Calculated properties

(11$\bar{2}$0) Ba$_{2}$PtNi surface (#160), 4.3 Å thick film by DFT (PBEsol) => mean distance to the nearest neighbour 2.708 Å, distance between the film's outermost nuclei 2.130 Å, shortest distance between two atoms 2.381 Å
(010) CdSn$_{5}$Se$_{6}$ surface (#12), 12.5 Å thick film by DFT (r2SCAN) => mean distance to the nearest neighbour 2.752 Å, distance between the film's outermost nuclei 10.78 Å, shortest distance between two atoms 2.663 Å
NbPdGa (I4mm), (110) surface, 8.2 Å film by DFT (r2SCAN) => mean distance to the nearest neighbour 2.606 Å, distance between the film's outermost nuclei 6.597 Å, shortest distance between two atoms 2.486 Å
ZrPtSSe$_{3}$ (#6), two-dimensional crystal, 2 layers thick by HSE06+D3 => mean distance to the nearest neighbour 2.487 Å, height between the outermost atoms 9.341 Å, mean spacing of the layers 6.107 Å
(110) Cs$_{2}$TlRuF$_{6}$ surface (#225), 13.0 Å thick film by DFT (r2SCAN) => mean distance to the nearest neighbour 2.254 Å, distance between the film's outermost nuclei 11.95 Å, shortest distance between two atoms 1.952 Å
(110) CuAu$_{2}$Te$_{4}$ surface (#12), 7.9 Å thick film by DFT (PBEsol) => mean distance to the nearest neighbour 2.575 Å, distance between the film's outermost nuclei 7.324 Å, shortest distance between two atoms 2.454 Å
(10$\bar{1}$0) Sc$_{3}$PtGa$_{5}$ surface (#189), 5.7 Å thick film by DFT (r2SCAN) => mean distance to the nearest neighbour 2.654 Å, distance between the film's outermost nuclei 4.585 Å, shortest distance between two atoms 2.632 Å
(001) Pd$_{2}$Al surface (#62), 11.7 Å thick film by DFT (r2SCAN) => mean distance to the nearest neighbour 2.506 Å, distance between the film's outermost nuclei 10.39 Å, shortest distance between two atoms 2.432 Å
(101) MoCu surface (#123), 8.7 Å thick film by DFT (r2SCAN) => mean distance to the nearest neighbour 2.493 Å, distance between the film's outermost nuclei 6.516 Å, shortest distance between two atoms 2.428 Å
(010) GaO surface (#71), 9.9 Å thick film by hybrid DFT (HSE06) => mean distance to the nearest neighbour 1.925 Å, distance between the film's outermost nuclei 7.903 Å, shortest distance between two atoms 1.892 Å
Zr$_{3}$Pt$_{3}$ZnAl$_{2}$, film, in (010) orientation,, thickness ≈ 12 Å, indexed as {10-10} in the underlying hexagonal cell, Pd substituted for the outermost Pt by DFT (PBEsol) => mean distance to the nearest neighbour 2.638 Å, height between the outermost atoms 10.48 Å, distance from a replaced site to the nearest atom of the rest of the film 2.622 Å
(110) Ta$_{5}$Ru surface (#123), 4.5 Å thick film by DFT (r2SCAN) => mean distance to the nearest neighbour 2.617 Å, distance between the film's outermost nuclei 2.239 Å, shortest distance between two atoms 2.535 Å
(11$\bar{2}$0) BaMgCu$_{2}$ surface (#194), 9.0 Å thick film by DFT (r2SCAN) => mean distance to the nearest neighbour 2.664 Å, distance between the film's outermost nuclei 7.176 Å, shortest distance between two atoms 2.450 Å
(110) Mg$_{4}$Sc$_{3}$Ag surface (#123), 12.3 Å thick film by DFT (r2SCAN) => mean distance to the nearest neighbour 2.974 Å, distance between the film's outermost nuclei 10.17 Å, shortest distance between two atoms 2.803 Å
Ba5Mg (C2/m), (100) surface, 6.8 Å film by DFT (r2SCAN) => mean distance to the nearest neighbour 3.831 Å, distance between the film's outermost nuclei 4.132 Å, shortest distance between two atoms 3.699 Å
(101) LaCoSb$_{2}$ surface (#129), 8.0 Å thick film by DFT (r2SCAN) => mean distance to the nearest neighbour 2.730 Å, distance between the film's outermost nuclei 7.276 Å, shortest distance between two atoms 2.466 Å
MgZrSb, (100) film, about 11 Å thick (on the ordered crystal's own axes), with In for the outermost Mg by DFT (PBEsol) => mean distance to the nearest neighbour 2.931 Å, height between the outermost atoms 8.936 Å, distance from a replaced site to the nearest atom of the rest of the film 3.056 Å
(001) Ti$_{2}$Ta$_{2}$Nb$_{2}$C$_{3}$ surface (#12), 14.5 Å thick film by DFT (PBEsol) => mean distance to the nearest neighbour 2.121 Å, distance between the film's outermost nuclei 12.17 Å, shortest distance between two atoms 2.085 Å
Pd2Au3Sn2 (C2/m), (100) surface, 9.2 Å film by DFT (r2SCAN) => mean distance to the nearest neighbour 2.710 Å, distance between the film's outermost nuclei 7.270 Å, shortest distance between two atoms 2.640 Å
(100) GaAl$_{4}$P$_{2}$As$_{3}$ surface (#119), 4.0 Å thick film by hybrid DFT (HSE06) => mean distance to the nearest neighbour 2.340 Å, distance between the film's outermost nuclei 3.363 Å, shortest distance between two atoms 2.281 Å
(100) Al$_{3}$AsSb$_{2}$ surface (#119), 8.5 Å thick film by hybrid DFT (HSE06) => mean distance to the nearest neighbour 2.551 Å, distance between the film's outermost nuclei 7.006 Å, shortest distance between two atoms 2.434 Å
(100) CaAg$_{2}$GeS$_{4}$ surface (#23), 6.8 Å thick film by DFT (r2SCAN) => mean distance to the nearest neighbour 2.386 Å, distance between the film's outermost nuclei 5.963 Å, shortest distance between two atoms 2.217 Å
(101) Hf$_{2}$Ni$_{2}$Ga surface (#127), 11.8 Å thick film by DFT (r2SCAN) => mean distance to the nearest neighbour 2.509 Å, distance between the film's outermost nuclei 11.01 Å, shortest distance between two atoms 2.399 Å
(11$\bar{2}$0) SrAgBi surface (#186), 7.3 Å thick film by DFT (PBEsol) => mean distance to the nearest neighbour 3.011 Å, distance between the film's outermost nuclei 5.340 Å, shortest distance between two atoms 2.877 Å
Nb, film, in (111) orientation,, about 11 Å thick, with tungsten in place of the outermost niobium by DFT (PBEsol) => mean distance to the nearest neighbour 2.720 Å, height between the outermost atoms 8.489 Å, distance from a replaced site to the nearest atom of the rest of the film 2.617 Å
(001) LaIrGe$_{2}$ surface (#63), 4.4 Å thick film by DFT (r2SCAN) => mean distance to the nearest neighbour 2.630 Å, distance between the film's outermost nuclei 2.980 Å, shortest distance between two atoms 2.461 Å
(010) BaSrCdAs$_{2}$ surface (#36), 8.7 Å thick film by hybrid DFT (HSE06) => mean distance to the nearest neighbour 2.894 Å, distance between the film's outermost nuclei 6.643 Å, shortest distance between two atoms 2.650 Å
(11$\bar{2}$0) Pb$_{5}$Se$_{2}$Te$_{3}$ surface (#166), 8.9 Å thick film by hybrid DFT (HSE06) => mean distance to the nearest neighbour 2.954 Å, distance between the film's outermost nuclei 7.252 Å, shortest distance between two atoms 2.849 Å
(100) Nb$_{8}$Mn surface (#139), 4.8 Å thick film by DFT (r2SCAN) => mean distance to the nearest neighbour 2.647 Å, distance between the film's outermost nuclei 2.817 Å, shortest distance between two atoms 2.582 Å
MgLaSi2 (I41/amd), (110) surface, 4.5 Å film by DFT (r2SCAN) => mean distance to the nearest neighbour 2.621 Å, distance between the film's outermost nuclei 3.019 Å, shortest distance between two atoms 2.291 Å
PbNbF6 (Fm-3m), (001) surface, 8.8 Å film by DFT (r2SCAN) => mean distance to the nearest neighbour 2.007 Å, distance between the film's outermost nuclei 7.790 Å, shortest distance between two atoms 1.863 Å
(010) Pt$_{3}$S$_{2}$Se$_{2}$Te$_{2}$ surface (#12), 7.7 Å thick film by DFT (PBEsol) => mean distance to the nearest neighbour 2.393 Å, distance between the film's outermost nuclei 6.556 Å, shortest distance between two atoms 2.233 Å